According to HSE06, Mg(Si)-Al(Si) in 4H-SiC (ground-state configuration in each charge state) (remark: the spin is unsure; not checked against measurements) has a lowest principal value of the elastic dipole (positive if it expands the crystal) (charge -1, Fermi level at the valence band top) of 13.0 eV, a middle principal value of the elastic dipole (positive if it expands the crystal) (charge -1, Fermi level at the valence band top) of 16.7 eV and a highest principal value of the elastic dipole (positive if it expands the crystal) (charge -1, Fermi level at the valence band top) of 19.4 eV. At the rev-vdW-DF2 level, CF3C(O)CHC(CF)O on Al/Cu-terminated θ-CuAl2(101) shows a shortest bond from adsorbate O to surface Al of 1.80 Å, a shortest bond from adsorbate C to surface Al of 2.02 Å, a shortest bond from adsorbate C to surface Cu of 2.22 Å, a longest O-C bond length within the adsorbate of 1.38 Å, a longest C-C bond length within the adsorbate of 1.52 Å and a longest C-F bond length within the adsorbate of 1.39 Å. According to HSE06 on r2SCAN geometries, an O atom (bonded to 1 In and 2 Ga; 3.16 Å from the defect) at an O vacancy (charge +2; the missing O was bonded to 2 In and 2 Zn; nearest metals Zn at 2.2 Å, In at 2.2 Å, Zn at 2.6 Å, In at 2.6 Å and Ga at 3.3 Å) in amorphous indium gallium zinc oxide with an atomic ratio of In:Ga:Zn = 5:1:6 (remark: such values missed their lab check; a learned potential made the glass) has a quadrupole coupling C_Q of ¹⁷O of 6.17 MHz. At the HSE06 ΔSCF on r2SCAN geometries level, an O atom (neighbours In at 2.08 Å (which has 5 O), In at 2.14 Å (5 O), In at 2.17 Å (5 O); 3.99 Å from the defect) at interstitial H (charge -1; as H on metal; nearest metals In at 1.9 Å, In at 2.0 Å, Zn at 2.7 Å, In at 2.9 Å and In at 3.5 Å) in amorphous In-Zn-O with In:Zn = 5:1 (remark: not checked against measurements; a learned potential made the glass; usually not the lowest form at this charge; includes a lasting rearrangement of the glass; without the cell's charged background, about 0.2 eV higher per unit of positive charge) shows a core-level O 1s binding-energy shift (relative to its element's mean in the defect-free film) of -0.34 eV. According to r2SCAN-D4/SMD//B3LYP-D4, H2O2-mediated oxidation of the Ge–Ge bond of GeH(GeH3)(SiH3)-GeH3 (a molecular model of SiGe) in water (one-step oxidation, [etchant] = 1 M, 3 extra explicit H2O) (remark: this method missed its lab check; another saddle is lower in this method; ωB97M-V's barriers for Ge and SiGe are far above those from measured etch rates) has a Gibbs energy barrier at 25 °C (largest rise from the reactants or any minimum reached first) of 137.0 kJ/mol and a log10 of the Eyring rate per bond in s⁻¹ (25 °C, 1 mol/L of etchant) of -11.2. According to r²SCAN, Vac(O)-Ba(Hf) in monoclinic HfO2 (P21/c) (net charge 0, at the O lattice position having 3 Hf atoms 2.04 to 2.14 Å away) (remark: such values missed their lab check, which had only other elements; the frozen core may make Hf's shifts 10 to 20% too large) has an initial-state Hf 4f binding-energy shift from the perfect crystal (one atom 2.7 Å from the defect's centre) of -0.06 eV and an initial-state Hf 4f binding-energy shift from the perfect crystal (one atom 2.9 Å from the defect's centre) of 0.31 eV. At the RPBE on r2SCAN geometries level, interstitially incorporated Bi in amorphous Cu50Ta50 (geometry-optimized from the largest cavities, site average) (remark: not checked against measurements; a learned potential made the glass; other atoms move most in some hops) shows a solution energy at the easiest hop's saddle (against bulk Bi) of 2.65 eV. At the PBE0-D3(BJ)/SMD//B3LYP-D4 level, the aqueous cleavage of the Si-O bond of SiF3-OSiF3 (a cluster model of SiO2) by HF2⁻ (3 further explicit waters, etchant at 1 mol/L, associative path) (remark: this method missed its lab check; the change with temperature is unreliable; rough, as its top isn't a saddle) shows a log10 of the Eyring rate per bond in s⁻¹ (80 °C, 1 mol/L of etchant) of 6.9. At the transition-state theory on r2SCAN+rVV10 level, isolated Au(ads) at step B (triangular microfacet) of Re(0001) (remark: this method missed its lab check on barriers) shows a rate per path of hopping on the terrace (25 °C) of 9.4e+08 s⁻¹, a rate per path of hopping on the terrace (100 °C) of 4e+09 s⁻¹, a rate per path of hopping on the terrace (250 °C) of 2.1e+10 s⁻¹ and a rate per path of hopping on the terrace (400 °C) of 5.4e+10 s⁻¹. According to rev-vdW-DF2 + harmonic transition-state theory, outward diffusion of N at the W(100) surface (1.2 N atoms/nm², from its most stable site up to 2.15 Å deep to that on the surface) (remark: this method missed its lab check) has a log10 of the rate constant in s⁻¹ (200 °C) of -9.1, a log10 of the rate constant in s⁻¹ (300 °C) of -5.2 and a log10 of the rate constant in s⁻¹ (400 °C) of -2.5. According to r²SCAN, an O atom (bonded to 2 Ga and 1 Zn; 2.84 Å from the defect) at an O vacancy holding one H (charge +1; as H on metal; the missing O was bonded to 1 In, 1 Ga and 1 Zn; nearest metals Ga at 1.9 Å, Zn at 1.9 Å, In at 2.2 Å, Ga at 3.5 Å and Ga at 3.5 Å) in amorphous InGaZnO4 (cooled at 3 K/ps) (remark: not checked against measurements; a learned potential made the glass; without the cell's charged background, about 0.2 eV higher per unit of positive charge; with the core hole its sign may differ) has an initial-state O 1s binding-energy shift (relative to its element's mean in the defect-free film) of 0.28 eV and an initial-state O 1s binding-energy shift (relative to the same atom without the defect) of 0.18 eV. According to binary-encounter-Bethe (BEB) theory on Hartree-Fock orbitals with an ωB97M-V threshold, gaseous RuS (name: ruthenium monosulfide) (remark: not checked against measurements) has a total electron-impact ionization cross section at 10 eV of 0.830 Å². At the PBEsol level, tungsten replacing platinum at the 60-degree (1/2)⟨110⟩ dislocation in Pt (Fm-3m) (dislocation with b = 1/2⟨110⟩ lying along ⟨110⟩ in the (111) slip plane, defect–image distance 8.3 Å along the line) (remark: the same calculation in r2SCAN missed its lab check in other metals; only the best place tried, as it's hardly bound or is repelled) shows a binding energy to the dislocation (positive if they attract) of 0.01 eV. At the r²SCAN level, an O atom (bonded to 2 In and 1 Ga; 3.08 Å from the defect) at an O vacancy (charge 0; the missing O was bonded to 1 In and 2 Ga; nearest metals In at 1.5 Å, Ga at 1.9 Å, In at 3.2 Å, Ga at 3.2 Å and Ga at 3.4 Å) in amorphous In-Ga oxide (In:Ga = 2:1) (remark: not checked against measurements; a learned potential made the glass; includes a lasting rearrangement of the glass; with the core hole its sign may differ) shows an initial-state O 1s binding-energy shift (relative to its element's mean in the defect-free film) of -0.39 eV and an initial-state O 1s binding-energy shift (relative to the same atom without the defect) of -0.22 eV. According to r2SCAN+rVV10, the ligand transfer F* + In(CH3)3 → CH3* + InF(CH3)2, which hands CH3 to a top Hf atom (originally bonded to 6 F) on HfF4(100) surface (simulation cell with a 1.52 nm² cross-section parallel to the surface) (remark: this method missed its lab check on barriers) has an activation barrier (from the adsorbed state) of 0.06 eV, a transition-state energy (relative to the separated reactants) of -1.10 eV and a reverse barrier (from the adsorbed products) of 0.08 eV. At the RPBE level, an O vacancy close to the interface between SiO2 and 4H-SiC(11-20) (3.2 Å into the amorphous SiO2 from interface 1, total charge 0, reaction: Si-Si + H2 → Si-H + H-Si) (remark: one path at one site in one model; may include a change elsewhere in the stack; not checked against measurements) shows a forward barrier of 2.61 eV, a reverse barrier of 2.35 eV and a reaction energy (final less initial state) of 0.26 eV. At the LAK on r2SCAN geometries level, an O atom (bonded to 3 In and 1 Zn at 2.00 to 2.31 Å) in amorphous In-Zn-O with In:Zn = 1:1 (defect-free quenched configuration #6) (remark: such values missed their lab check; a learned potential made the glass; the sign means little, as η is near 1) shows a quadrupole coupling C_Q of ¹⁷O of 2.78 MHz. According to r²SCAN, a P(i) center in zinc-blende InP (charge 0, Cs symmetry, local vibrational mode: the 2nd highest of 3 found about its light atoms, in a phonon gap) (remark: its lab check passed, but had no case like this) has a harmonic wavenumber of 275 cm-1 and a harmonic wavenumber (64-site cell, one k-point) of 280 cm-1. According to LAK on r2SCAN geometries, an O atom (bonded to 1 Ga and 3 Zn; 2.86 Å from the defect) at an O vacancy holding one H (charge +1; as H on metal; the missing O was bonded to 4 Zn; nearest metals Zn at 1.8 Å, Zn at 1.9 Å, Zn at 2.6 Å, Zn at 2.7 Å and Zn at 3.1 Å) in amorphous Ga-Zn oxide (Ga:Zn = 1:5) (remark: such values missed their lab check; a learned potential made the glass) has a quadrupole coupling C_Q of ¹⁷O of 3.60 MHz. At the r²SCAN level, Ag at the Σ5 symmetric tilt GB in bcc Mo with boundary plane (310) and tilt axis [001] (dopant on Mo site, 6.37 dopant atoms/nm²) shows a shortest Ag-Mo distance of 2.73 Å, a shortest Ag-Ag distance of 3.15 Å, a Bader charge of the Ag solute of -0.48 e and an expansion normal to the boundary, relative to the clean one of 0.11 Å. According to LAK on r2SCAN geometries, a Ga atom (bonded to 5 O; 2.84 Å from the defect) at an O vacancy (charge +2; the missing O was bonded to 3 Ga; nearest metals Ga at 2.0 Å, Ga at 2.0 Å, Ga at 2.3 Å, Ga at 2.8 Å and Ga at 3.0 Å) in amorphous In-Ga-O with In:Ga = 1:5 (remark: such values missed their lab check; a learned potential made the glass) has a quadrupole coupling C_Q of ⁷¹Ga of 27.5 MHz. At the PBEsol on HSE06 geometries level, interstitial H (charge +1; 9.0 Å into the In0.5Ga0.5As from the interface; nearest its centre are H at 0.0 Å, As at 1.5 Å and In at 2.1 Å) in a stack of Al2O3 on In0.5Ga0.5As(001) with As termination (remark: atoms' shifts narrowly missed their lab check; one small model of the interface; the alloy is an ordered stand-in) shows an initial-state As 3d binding-energy shift caused by the defect (one atom 3.7 Å from the defect's centre, the lower in value of 2 sorts there) of 0.19 eV, an initial-state As 3d binding-energy shift caused by the defect (one atom 3.7 Å from the defect's centre, the higher in value of 2 sorts there) of 0.28 eV, an initial-state As 3d binding-energy shift caused by the defect (one atom 3.8 Å from the defect's centre, the lower in value of 2 sorts there) of 0.19 eV, an initial-state As 3d binding-energy shift caused by the defect (one atom 3.8 Å from the defect's centre, the higher in value of 2 sorts there) of 0.29 eV, an initial-state Ga 2p binding-energy shift caused by the defect (one atom 3.9 Å from the defect's centre) of 0.21 eV and an initial-state Ga 2p binding-energy shift caused by the defect (one atom 4.0 Å from the defect's centre) of 0.21 eV. At the r2SCAN ΔSCF on r2SCAN+rVV10 geometries level, a C atom (bonded to 3 H and C; 2.8 Å above the adsorbate-free surface's top heavy atom) of intact adsorbed dicobalt hexacarbonyl tert-butylacetylene on clean Cu(111) surface (coverage = 0.67/nm2) (remark: its lab check passed, but had no case like this; partly dissociated, with a bond stretched by over 18%) shows a core-level C 1s binding energy (from the Fermi level, calibrated to one measured line) of 283.91 eV. According to DD-PBE0, O interstitial in amorphous In-Ga-Zn-O (In:Ga:Zn = 3:1:2) (where, in charge state 0, a peroxide bond joins an O lying 1.93 Å from Zn and 2.44 Å from In to an O lying 2.27, 2.31 and 2.32 Å from three In atoms, EF at the conduction band bottom, referenced to half the energy of O2) (remark: a learned potential made the glass; not checked against measurements, and a related check on crystals missed; a single hole may be bound too weakly; one site in one model; includes a lasting rearrangement of the glass; a lower form of another sort isn't counted) has a formation energy (charge -1) of 0.21 eV. At the r2SCAN with semicore states level, an O atom (bonded to 1 In, 2 Ga and 1 Zn at 1.90 to 2.18 Å) in amorphous In-Ga-Zn oxide (In:Ga:Zn = 1:3:6) (defect-free, quenched sample 5) (remark: such values missed their lab check; a learned potential made the glass) shows a quadrupole coupling C_Q of ¹⁷O of -1.92 MHz. According to ωB97M-V with measured sublimation enthalpies and rev-vdW-DF2's formation energy of the solid, the reaction 1/2 [ScI3]2(g) + 7/2 Si2Cl6(g) → ScSi(s) + 3 SiCl4(g) + 3 SiCl3I(g) (remark: this method missed its lab check) has a reaction enthalpy at 298 K of 0.51 eV. At the HSE06 on r2SCAN+rVV10 geometries level, single-layer α-In2Se3-structured Al2SeTe2 with atomic planes Te/Al/Se/Al/Te from the bottom up (geometry optimized from a polar guess, CN 4 metal at the bottom and CN 6 metal at the top) (remark: not checked against measurements) shows a theoretical band gap of 1.7 eV. At the transition-state theory on r2SCAN on r2SCAN+rVV10 geometries level, one N2 molecule in amorphous phase of MgSiO3 (remark: not checked against measurements; a learned potential made the glass; uncertain by an order of magnitude or more; a real film may be far more permeable; in some cells a lower path may be missing, or the top is approximate, as no saddle converged, or counted from a lower form of the glass, or one of the path's saddles is unconfirmed, so the barrier may be too low) shows a log10 of the permeability in mol/(m s Pa) (dilute gas, 25 °C, median over 5 cells) of -72.7, a log10 of the permeability in mol/(m s Pa) (dilute gas, 200 °C, median over 5 cells) of -51.7, a log10 of the permeability in mol/(m s Pa) (dilute gas, 400 °C, median over 5 cells) of -41.0 and a log10 of the permeability in mol/(m s Pa) (dilute gas, 900 °C, median over 5 cells) of -30.1. At the ωB97M-V//ωB97X-D3(BJ) level, the gas-phase dissociation B(NH2)(NHtBu)2⁺ → B(NHtBu)2 + NH2⁺ (remark: not checked against measurements) shows a dissociation energy at 0 K of 8.65 eV. At the HSE06 ΔSCF on r2SCAN+rVV10 geometries level, a surface O atom (bonded to H and Si, and to Mo of the adsorbate; donating an H bond to O; 3.0 Å below the adsorbate-free surface's top heavy atom) beside intact adsorbed MoF6 on OSiMe3- and OH-terminated amorphous SiO2 (2.1 and 2.1 per nm², respectively) (coverage = 0.69/nm2) (remark: its lab check passed, but had no case like this; one small patch, and a learned potential made the glass; the surface is metastable, as it has a lower form; at best metastable, as a reacted form is lower) shows a core-level O 1s binding energy (from the vacuum level of the adsorbate-free surface, calibrated to one measured line) of 538.51 eV and a core-level O 1s binding-energy shift (relative to the substrate's own line) of 0.96 eV. According to HSE06, a vacancy of Ca in CaF2 (Fm-3m) (net spin 0 μB at charge 0 and 1 μB at charge -1) (remark: a lower electronic state was found; such energies were too low in their lab check) has a vertical emission energy if radiative (electron capture at charge 0) of 2.42 eV and a vertical photoionization energy (hole release from charge 0) of 7.03 eV. At the r²SCAN level, an O atom (bonded to 1 In, 1 Ga and 1 Zn; 3.02 Å from the defect) at interstitial H (charge +1; as a hydroxyl; nearest metals Ga at 2.4 Å, Ga at 2.6 Å, Ga at 2.6 Å, In at 2.6 Å and In at 2.9 Å) in amorphous indium gallium zinc oxide with an atomic ratio of In:Ga:Zn = 3:2:1 (remark: such values missed their lab check; a learned potential made the glass) shows a quadrupole coupling C_Q of ¹⁷O of 6.56 MHz and a field-gradient asymmetry η of 0.56.